formula, symmetry, theory, result
AgRh2F7, Imma, r²SCAN, formation energy per atom -1.63 eV atom⁻¹
YCuH4, No. 125, HSE06, theoretical direct gap Eg^dir 1.63 eV; theoretical fundamental gap including spin–orbit effects 1.38 eV